Relaxed structures from a DFT study of Al on Ga's site at the Ga core of the 30° Shockley partial in GaAs (F-43m)

They can include metastable forms and reference structures, such as a clean host or a free molecule. Learned potentials proposed many of the starting structures, and made any amorphous part.

The defect in the dipole's cell (AlAs288Ga287), relaxed in r2SCAN:
576
Lattice="21.4436 -19.6645 0.9696 20.3312 19.6645 -0.8532 0 0 16.0337" pbc="T T T"
As 12.495 9.409 -0.36
Ga 28.723 10.223 -0.287
As 17.196 6.134 -0.184
As 24.151 6.121 -0.152
Ga 19.517 6.942 -0.151
Ga 26.458 6.935 -0.205
As 19.489 9.395 -0.164
As 26.426 9.387 -0.21
Ga 14.83 10.217 -0.233
Ga 21.806 10.207 -0.158
As 14.856 12.677 -0.206
Ga 24.115 13.477 -0.15
As 21.913 2.851 -0.072
Ga 17.261 3.683 -0.118
Ga 24.218 3.669 -0.098
As 21.806 12.662 -0.122
Ga 17.188 13.488 -0.132
As 24.138 15.931 -0.075
Ga 22.025 0.399 0.045
As 17.252 15.944 -0.046
Ga 19.583 16.778 -0.019
As 12.97 -0.456 0.142
Ga 15.215 0.414 0.053
Ga 26.861 -2.858 0.237
Ga 12.988 -2.918 0.288
As 29.295 -6.936 0.401
As 31.643 -3.585 0.395
Ga 10.73 -6.306 0.47
Ga 31.623 -6.066 0.495
As 10.758 -3.897 0.476
As 8.392 -7.008 0.596
Ga 6.101 -2.901 0.72
Ga 33.999 -2.806 0.861
As 6.141 -0.426 0.86
Ga 3.903 0.443 0.967
As 41.225 -0.423 1.099
Ga 38.935 0.412 1.16
As 4.22 2.886 1.204
As 34.161 -0.364 1.279
Ga 6.582 3.688 1.267
As 6.637 6.146 1.369
Ga 34.493 3.747 1.501
As 34.526 6.19 1.535
Ga 8.982 6.932 1.557
Ga 11.329 10.256 1.617
As 11.428 2.81 1.683
As 32.192 3.002 1.668
As 13.69 6.132 1.721
Ga 29.91 6.995 1.674
As 29.891 9.435 1.693
As 9.583 -0.622 1.764
Ga 13.743 3.676 1.798
As 27.623 6.134 1.79
Ga 16.018 6.947 1.806
As 16.001 9.403 1.785
As 22.962 9.388 1.842
Ga 18.327 10.214 1.838
Ga 25.271 10.201 1.804
As 25.263 12.652 1.835
As 18.433 2.857 1.91
As 25.382 2.854 1.91
Ga 20.746 3.671 1.92
Ga 27.679 3.676 1.85
As 20.68 6.123 1.862
Ga 22.993 6.935 1.853
As 18.34 12.67 1.875
Ga 20.66 13.487 1.893
As 23.218 -0.421 2.048
As 30.042 -0.408 1.954
Ga 25.519 0.401 2.009
As 20.71 15.943 1.977
Ga 23.026 16.775 1.958
As 16.277 -0.415 2.114
Ga 11.766 0.397 2.075
Ga 18.576 0.408 2.069
As 18.73 -16.789 2.209
Ga 21.042 -15.957 2.176
As 21.043 -3.686 2.19
Ga 16.409 -2.868 2.217
Ga 23.355 -2.871 2.192
As 21.106 -13.502 2.251
Ga 16.498 -12.67 2.311
Ga 23.426 -12.684 2.261
As 16.502 -10.22 2.335
As 23.45 -10.227 2.289
Ga 18.811 -9.406 2.291
Ga 25.774 -9.414 2.332
As 18.789 -6.953 2.274
As 25.767 -6.957 2.306
Ga 21.101 -6.139 2.257
As 14.116 -3.704 2.307
As 28.052 -3.679 2.284
Ga 30.373 -2.82 2.32
Ga 14.156 -6.159 2.352
Ga 28.093 -6.134 2.378
Ga 9.557 -3.01 2.408
Ga 32.168 0.659 2.374
As 30.45 -10.257 2.484
Ga 11.876 -9.442 2.466
As 11.862 -6.999 2.496
As 32.794 -6.933 2.535
Ga 7.234 -6.201 2.615
As 7.251 -3.757 2.67
Ga 7.495 0.415 2.746
Ga 35.136 -6.148 2.757
As 35.191 -3.691 2.843
Ga 37.547 -2.889 2.937
As 2.834 -0.425 2.976
Ga 0.549 0.421 3.036
As 37.79 -0.436 3.146
Ga 35.507 0.367 3.243
As 7.797 2.829 3.26
As 35.615 2.856 3.459
Ga 10.17 3.588 3.609
As 10.164 6.074 3.594
Ga 33.378 6.988 3.561
As 12.495 9.407 3.649
Al 31.084 3.83 3.689
As 31.05 6.252 3.68
Ga 12.493 6.933 3.699
Ga 28.737 10.222 3.718
As 14.927 2.855 3.845
As 28.839 2.856 3.844
As 17.19 6.126 3.826
Ga 26.465 6.946 3.8
As 19.49 9.394 3.844
As 26.432 9.398 3.797
Ga 14.827 10.222 3.777
As 14.847 12.684 3.806
As 21.917 2.853 3.934
Ga 17.253 3.672 3.894
Ga 24.22 3.67 3.908
As 24.159 6.124 3.854
Ga 19.513 6.939 3.858
Ga 21.808 10.21 3.851
As 21.817 12.667 3.884
Ga 17.18 13.489 3.882
Ga 24.131 13.486 3.857
As 24.182 15.946 3.93
Ga 22.061 0.402 4.042
Ga 28.908 0.376 3.979
As 17.234 15.945 3.974
Ga 19.562 16.775 3.995
As 19.766 -0.418 4.064
As 26.624 -0.426 4.057
Ga 15.057 0.41 4.087
As 22.185 -16.782 4.173
Ga 17.577 -15.964 4.231
Ga 24.513 -15.952 4.185
As 17.577 -3.69 4.217
As 24.53 -3.693 4.22
Ga 19.879 -2.869 4.185
As 12.732 -0.435 4.198
As 17.639 -13.505 4.299
As 24.584 -13.497 4.269
Ga 19.949 -12.684 4.264
Ga 26.916 -12.684 4.332
As 19.965 -10.227 4.292
Ga 22.281 -9.411 4.29
As 15.327 -6.964 4.34
As 22.265 -6.957 4.271
Ga 17.631 -6.142 4.279
Ga 24.585 -6.146 4.295
Ga 12.941 -2.884 4.3
Ga 26.847 -2.869 4.253
As 13.05 -10.241 4.437
As 26.951 -10.222 4.351
Ga 15.349 -9.413 4.351
As 29.299 -6.932 4.409
As 31.66 -3.582 4.399
Ga 29.285 -9.405 4.46
Ga 10.671 -6.143 4.487
Ga 31.629 -6.065 4.501
As 10.637 -3.663 4.5
As 8.384 -6.994 4.604
Ga 6.17 -2.902 4.722
As 6.417 -0.438 4.817
Ga 34.04 -2.843 4.854
Ga 4.091 0.417 4.938
Ga 32.253 0.652 4.859
As 41.153 -0.424 5.129
Ga 38.865 0.415 5.202
As 4.249 2.874 5.202
As 34.377 -0.429 5.274
Ga 6.597 3.678 5.261
As 6.647 6.139 5.365
Ga 34.511 3.75 5.487
As 34.535 6.192 5.544
As 32.226 2.978 5.646
Ga 8.987 6.932 5.558
Ga 11.328 10.258 5.625
As 11.385 2.787 5.714
As 13.677 6.115 5.734
Ga 29.904 7.003 5.709
As 29.889 9.44 5.714
Ga 13.723 3.651 5.815
Ga 27.668 3.681 5.83
As 27.617 6.137 5.798
Ga 16.01 6.937 5.814
As 15.998 9.396 5.79
Ga 18.325 10.208 5.845
Ga 25.27 10.196 5.813
As 25.257 12.646 5.849
As 30.241 -0.351 5.947
As 18.439 2.857 5.916
As 25.373 2.854 5.92
Ga 20.75 3.67 5.927
As 20.682 6.123 5.868
Ga 22.994 6.934 5.858
As 22.961 9.386 5.85
As 18.343 12.664 5.879
Ga 20.663 13.486 5.896
Ga 18.594 0.408 6.041
Ga 25.482 0.4 6.048
As 20.718 15.943 5.974
Ga 23.033 16.781 5.951
As 16.302 -0.421 6.06
As 23.192 -0.424 6.075
As 18.716 -16.786 6.221
Ga 21.032 -15.955 6.187
As 21.039 -3.687 6.205
Ga 16.411 -2.873 6.21
Ga 23.35 -2.874 6.204
As 21.102 -13.5 6.261
Ga 16.503 -12.667 6.318
Ga 23.421 -12.676 6.271
As 16.504 -10.217 6.348
As 23.45 -10.221 6.298
Ga 18.812 -9.405 6.302
Ga 25.777 -9.406 6.343
As 18.787 -6.952 6.288
As 25.776 -6.948 6.314
Ga 14.161 -6.162 6.346
Ga 21.099 -6.14 6.27
As 14.119 -3.71 6.285
As 28.075 -3.659 6.289
Ga 30.401 -2.783 6.318
Ga 11.626 0.385 6.272
Ga 11.877 -9.446 6.441
As 11.865 -7.004 6.436
Ga 28.105 -6.121 6.384
As 30.451 -10.257 6.49
As 32.79 -6.931 6.546
Ga 7.228 -6.214 6.633
Ga 9.523 -3.009 6.625
As 7.225 -3.774 6.715
Ga 35.13 -6.145 6.777
As 35.175 -3.687 6.878
As 2.872 -0.417 6.914
Ga 7.351 0.435 6.947
Ga 37.527 -2.877 6.958
Ga 0.582 0.421 6.992
As 37.706 -0.418 7.202
As 9.516 -0.615 7.255
Ga 35.411 0.444 7.333
As 7.759 2.854 7.288
As 35.603 2.902 7.481
Ga 10.148 3.606 7.631
As 10.155 6.084 7.606
Ga 33.372 6.993 7.567
Ga 31.086 3.727 7.682
As 31.07 6.18 7.678
Ga 12.489 6.936 7.708
As 12.495 9.409 7.656
Ga 28.723 10.222 7.73
As 28.813 2.884 7.84
As 17.196 6.134 7.833
Ga 26.457 6.934 7.811
As 26.426 9.386 7.807
Ga 14.83 10.217 7.784
As 14.856 12.677 7.811
Ga 28.999 0.44 7.913
As 14.948 2.853 7.852
As 21.912 2.85 7.945
Ga 17.261 3.683 7.899
Ga 24.217 3.669 7.92
As 24.151 6.121 7.865
Ga 19.517 6.942 7.866
As 19.489 9.395 7.853
Ga 21.806 10.207 7.859
As 21.806 12.661 7.894
Ga 17.188 13.488 7.885
Ga 24.115 13.477 7.866
As 24.138 15.931 7.941
As 26.699 -0.41 8.033
As 17.252 15.944 7.97
Ga 19.583 16.778 7.997
As 19.723 -0.416 8.082
Ga 15.215 0.414 8.07
Ga 22.025 0.398 8.062
As 22.193 -16.783 8.172
Ga 17.581 -15.958 8.247
Ga 24.522 -15.955 8.182
As 17.561 -3.686 8.228
As 24.541 -3.685 8.226
Ga 19.866 -2.867 8.195
As 12.969 -0.456 8.158
As 17.639 -13.501 8.31
As 24.588 -13.499 8.268
Ga 19.95 -12.682 8.275
Ga 26.922 -12.694 8.334
As 19.969 -10.226 8.301
Ga 22.285 -9.408 8.299
As 22.272 -6.954 8.279
Ga 17.619 -6.139 8.29
Ga 24.592 -6.139 8.302
Ga 12.988 -2.918 8.304
Ga 26.861 -2.858 8.253
As 13.028 -10.221 8.446
As 26.952 -10.23 8.357
Ga 15.337 -9.412 8.36
As 15.312 -6.959 8.352
As 29.295 -6.935 8.418
As 31.643 -3.584 8.411
Ga 29.284 -9.409 8.467
Ga 10.73 -6.306 8.486
Ga 31.623 -6.066 8.512
As 10.758 -3.897 8.493
As 8.392 -7.008 8.612
Ga 6.1 -2.901 8.737
Ga 34 -2.806 8.878
As 6.141 -0.426 8.876
Ga 3.903 0.443 8.983
As 41.225 -0.423 9.116
Ga 38.935 0.412 9.176
As 4.221 2.886 9.221
As 34.163 -0.364 9.296
Ga 6.582 3.688 9.284
As 6.637 6.145 9.386
Ga 34.49 3.747 9.522
As 34.527 6.189 9.552
Ga 8.982 6.932 9.574
Ga 11.329 10.256 9.634
As 11.428 2.81 9.7
As 32.191 2.995 9.696
As 13.69 6.132 9.738
Ga 29.908 6.996 9.688
As 29.891 9.435 9.711
As 9.583 -0.622 9.781
Ga 13.743 3.676 9.814
As 27.622 6.133 9.807
Ga 16.018 6.947 9.822
As 16.001 9.403 9.802
Ga 25.271 10.2 9.821
As 18.433 2.857 9.927
As 25.382 2.855 9.927
Ga 20.746 3.671 9.937
Ga 27.679 3.677 9.867
As 20.68 6.123 9.878
Ga 22.993 6.935 9.87
As 22.962 9.388 9.859
Ga 18.327 10.214 9.855
As 18.34 12.67 9.891
As 25.263 12.652 9.852
Ga 20.66 13.487 9.91
As 30.043 -0.408 9.971
Ga 25.519 0.402 10.026
As 20.71 15.943 9.994
Ga 23.026 16.774 9.975
As 16.277 -0.415 10.13
As 23.219 -0.42 10.065
Ga 11.766 0.396 10.092
Ga 18.576 0.409 10.086
As 18.732 -16.789 10.225
Ga 21.043 -15.957 10.192
As 21.043 -3.686 10.207
Ga 16.409 -2.868 10.233
Ga 23.355 -2.871 10.209
As 21.107 -13.502 10.268
Ga 16.498 -12.669 10.328
Ga 23.426 -12.684 10.278
As 23.45 -10.227 10.306
Ga 18.811 -9.405 10.307
Ga 25.774 -9.414 10.349
As 18.789 -6.953 10.291
As 25.767 -6.957 10.323
Ga 21.101 -6.138 10.274
As 14.116 -3.704 10.324
As 28.052 -3.679 10.301
Ga 30.373 -2.821 10.337
As 16.502 -10.219 10.352
Ga 14.156 -6.158 10.369
Ga 28.093 -6.134 10.395
Ga 9.557 -3.01 10.425
Ga 32.17 0.653 10.394
As 30.45 -10.257 10.501
Ga 11.876 -9.442 10.483
As 11.862 -6.999 10.512
As 32.794 -6.933 10.552
Ga 7.234 -6.202 10.631
As 7.251 -3.757 10.686
Ga 35.136 -6.149 10.774
Ga 7.495 0.415 10.763
As 35.191 -3.691 10.859
Ga 37.547 -2.889 10.954
As 2.834 -0.425 10.993
Ga 0.55 0.421 11.053
As 37.791 -0.436 11.163
Ga 35.508 0.367 11.26
As 7.797 2.828 11.276
As 35.618 2.856 11.476
Ga 10.17 3.588 11.626
As 10.164 6.073 11.611
Ga 33.379 6.989 11.577
Ga 31.083 3.847 11.707
As 31.05 6.262 11.696
Ga 12.493 6.933 11.716
As 12.495 9.407 11.666
Ga 28.736 10.223 11.735
As 17.19 6.126 11.843
Ga 26.465 6.947 11.816
As 26.432 9.398 11.814
Ga 14.827 10.222 11.793
As 14.847 12.684 11.823
As 14.927 2.855 11.862
As 28.841 2.861 11.859
Ga 17.254 3.672 11.911
Ga 24.22 3.67 11.926
As 24.159 6.124 11.871
Ga 19.513 6.939 11.875
As 19.49 9.394 11.861
Ga 21.808 10.21 11.867
As 21.817 12.667 11.901
Ga 17.18 13.489 11.899
Ga 24.131 13.486 11.874
As 24.182 15.946 11.947
Ga 28.913 0.38 11.996
As 21.917 2.853 11.951
As 17.235 15.945 11.991
Ga 19.562 16.775 12.012
As 19.766 -0.418 12.081
As 26.627 -0.422 12.074
Ga 15.057 0.411 12.104
Ga 22.061 0.402 12.059
As 22.185 -16.783 12.19
Ga 17.579 -15.964 12.247
Ga 24.513 -15.952 12.201
As 17.577 -3.69 12.234
As 24.531 -3.692 12.237
Ga 19.879 -2.869 12.202
As 12.732 -0.435 12.215
As 17.64 -13.505 12.315
As 24.584 -13.497 12.286
Ga 19.95 -12.683 12.281
Ga 26.916 -12.684 12.349
As 19.965 -10.227 12.309
Ga 22.282 -9.41 12.306
As 22.265 -6.956 12.288
Ga 17.631 -6.142 12.296
Ga 24.586 -6.145 12.312
Ga 12.94 -2.884 12.317
Ga 26.849 -2.866 12.27
As 26.951 -10.223 12.368
Ga 15.349 -9.412 12.368
As 15.328 -6.964 12.357
As 29.299 -6.932 12.425
As 31.66 -3.583 12.416
As 13.05 -10.24 12.454
Ga 29.285 -9.405 12.477
Ga 10.671 -6.142 12.504
Ga 31.629 -6.065 12.517
As 10.637 -3.662 12.517
As 8.384 -6.993 12.621
Ga 6.17 -2.902 12.739
As 6.417 -0.438 12.834
Ga 34.041 -2.844 12.871
Ga 32.256 0.648 12.877
Ga 4.091 0.417 12.955
As 41.154 -0.424 13.146
Ga 38.866 0.415 13.219
As 4.249 2.874 13.219
As 34.38 -0.431 13.291
Ga 6.597 3.678 13.277
As 6.647 6.139 13.382
Ga 34.512 3.753 13.5
As 34.535 6.193 13.56
Ga 8.987 6.932 13.575
Ga 11.328 10.258 13.642
As 11.385 2.787 13.731
As 32.229 2.974 13.652
Ga 29.903 7.005 13.726
As 29.889 9.442 13.731
Ga 13.723 3.651 13.832
Ga 27.671 3.682 13.845
As 13.677 6.115 13.751
As 27.617 6.138 13.815
Ga 16.01 6.937 13.831
As 15.998 9.396 13.807
Ga 25.27 10.196 13.83
As 18.439 2.857 13.933
As 25.375 2.855 13.936
Ga 20.75 3.671 13.944
As 20.682 6.123 13.885
Ga 22.995 6.934 13.875
As 22.961 9.386 13.867
Ga 18.325 10.208 13.862
As 25.257 12.646 13.866
As 18.343 12.665 13.896
Ga 20.663 13.486 13.913
As 30.243 -0.351 13.965
As 20.718 15.943 13.991
Ga 23.034 16.781 13.968
As 16.302 -0.421 14.077
As 23.192 -0.423 14.092
Ga 18.594 0.408 14.058
Ga 25.482 0.401 14.064
As 18.717 -16.787 14.238
Ga 21.033 -15.955 14.204
As 21.039 -3.687 14.222
Ga 16.411 -2.873 14.227
Ga 23.351 -2.873 14.221
As 21.102 -13.5 14.278
Ga 16.505 -12.666 14.335
Ga 23.421 -12.676 14.288
As 23.451 -10.22 14.314
Ga 18.812 -9.404 14.319
As 18.787 -6.952 14.305
As 25.776 -6.947 14.331
Ga 21.099 -6.139 14.286
As 14.119 -3.709 14.302
As 28.076 -3.659 14.306
Ga 30.402 -2.784 14.336
Ga 11.626 0.385 14.289
As 16.504 -10.217 14.364
Ga 25.777 -9.406 14.36
Ga 14.161 -6.162 14.363
Ga 28.105 -6.12 14.401
As 30.451 -10.257 14.507
Ga 11.877 -9.445 14.458
As 11.865 -7.003 14.453
As 32.79 -6.931 14.563
Ga 9.523 -3.008 14.642
Ga 7.228 -6.214 14.651
As 7.226 -3.774 14.732
Ga 35.13 -6.146 14.794
As 35.175 -3.687 14.896
As 2.872 -0.417 14.931
Ga 37.527 -2.877 14.975
Ga 0.582 0.421 15.009
Ga 7.351 0.435 14.964
As 37.707 -0.418 15.219
As 9.517 -0.615 15.272
As 7.759 2.855 15.305
Ga 35.411 0.444 15.352
As 35.603 2.901 15.495
Ga 10.148 3.606 15.648
As 10.155 6.085 15.622
Ga 33.372 6.994 15.583
Ga 31.087 3.729 15.685
As 31.07 6.182 15.693
Ga 12.489 6.936 15.725
Ga 29 0.44 15.929
As 14.948 2.853 15.869
As 28.815 2.885 15.856
As 26.7 -0.41 16.05
As 19.723 -0.416 16.098
As 22.193 -16.783 16.189
Ga 24.522 -15.954 16.199
As 17.561 -3.685 16.245
As 24.541 -3.684 16.243
Ga 19.865 -2.867 16.211
Ga 17.581 -15.958 16.263
As 17.639 -13.501 16.327
As 24.588 -13.499 16.285
Ga 19.95 -12.682 16.292
As 19.969 -10.226 16.318
Ga 22.285 -9.408 16.316
As 22.272 -6.954 16.296
Ga 17.619 -6.139 16.307
Ga 24.592 -6.139 16.319
Ga 26.922 -12.694 16.35
As 26.952 -10.23 16.374
Ga 15.338 -9.411 16.377
As 15.312 -6.959 16.369
As 13.028 -10.221 16.463
Ga 29.284 -9.409 16.484
